DFT results

Co₇Cu₂Ag (Amm2, No. 38) was studied in r2SCAN, where its density equals 9.237 g/cm³, its mean distance to the nearest neighbour equals 2.454 Å, its lattice constant a equals 4.083 Å, its lattice constant b equals 2.556 Å, its lattice constant c equals 22.31 Å and its mean distance from Ag to its 10 nearest neighbours equals 2.620 Å.
Within r2SCAN, Na₂Sc₂TiSn₃O₁₂ (R3, No. 146) is found to have a density of 5.158 g/cm³, a mean distance to the nearest neighbour of 2.035 Å, a lattice constant a of 5.367 Å, a lattice constant c of 28.33 Å, a mean distance from Ti to its 3 nearest neighbours of 1.894 Å and a mean distance from Sn to its 3 nearest neighbours of 2.035 Å.
Within r2SCAN, Rb₂LiSb (Cmcm, No. 63) is found to have a density of 3.139 g/cm³, a mean distance to the nearest neighbour of 3.195 Å, a lattice constant a of 11.09 Å, a lattice constant b of 8.803 Å, a lattice constant c of 6.494 Å and a mean distance from Rb to its 15 nearest neighbours of 4.120 Å.
K2InTiCl6 (R-3) was studied in PBEsol, where its density equals 2.626 g/cm³, its mean distance to the nearest neighbour equals 2.617 Å, its lattice constant a equals 7.606 Å, its lattice constant c equals 17.18 Å and its mean distance from K to its 6 nearest neighbours equals 3.180 Å.
Within PBEsol, U₂MoWB₈ (Amm2, No. 38) is found to have a density of 11.40 g/cm³, a mean distance to the nearest neighbour of 1.982 Å, a lattice constant a of 3.611 Å, a lattice constant b of 9.308 Å, a lattice constant c of 7.298 Å and a mean distance from Mo to its 11 nearest neighbours of 2.394 Å.
Within r2SCAN, Ba₂Sr₂Zn₃F₁₄ (P3, No. 143) is found to have a density of 5.013 g/cm³, a mean distance to the nearest neighbour of 2.160 Å, a lattice constant a of 6.920 Å, a lattice constant c of 7.286 Å, a mean distance from Sr to its 9 nearest neighbours of 2.593 Å and a mean distance from Ba to its 9 nearest neighbours of 2.704 Å.
Within r2SCAN, CaMgN₁₂ (F222, No. 22) is found to have a density of 2.284 g/cm³, a mean distance to the nearest neighbour of 1.353 Å, a lattice constant a of 5.770 Å, a lattice constant b of 10.67 Å, a lattice constant c of 10.98 Å and a mean distance from Ca to its 8 nearest neighbours of 2.545 Å.
Na₂LiRh₃S₆ (R3̄, No. 148) was studied in HSE06, where its density equals 4.484 g/cm³, its mean distance to the nearest neighbour equals 2.476 Å, its lattice constant a equals 6.182 Å, its lattice constant c equals 18.59 Å, its mean distance from Li to its 8 nearest neighbours equals 2.863 Å and its mean distance from Na to its 8 nearest neighbours equals 2.884 Å.
RuCo3Ni2Cu2 (P-1) was studied in r2SCAN, where its density equals 9.405 g/cm³, its mean distance to the nearest neighbour equals 2.512 Å, its lattice constant a equals 5.025 Å, its lattice constant b equals 5.061 Å, its lattice constant c equals 5.066 Å and its mean distance from Ni to its 12 nearest neighbours equals 2.536 Å.
Within r2SCAN, PdCu₃Ag₅ (Imm2, No. 44) is found to have a density of 10.19 g/cm³, a mean distance to the nearest neighbour of 2.670 Å, a lattice constant a of 3.978 Å, a lattice constant b of 8.276 Å, a lattice constant c of 8.284 Å and a mean distance from Cu to its 12 nearest neighbours of 2.749 Å.
NbVS₄ (C2/m, No. 12) was studied in r²SCAN+D3(BJ), where its density equals 4.080 g/cm³, its mean distance to the nearest neighbour equals 2.400 Å, its lattice constant a equals 24.63 Å, its lattice constant b equals 3.271 Å, its lattice constant c equals 5.647 Å and its β of the conventional cell equals 103.2 °.
Within r2SCAN, TiCu2Ag6 (Immm) is found to have a density of 9.432 g/cm³, a mean distance to the nearest neighbour of 2.792 Å, a lattice constant a of 3.959 Å, a lattice constant b of 8.510 Å, a lattice constant c of 8.594 Å and a mean distance from Cu to its 12 nearest neighbours of 2.820 Å.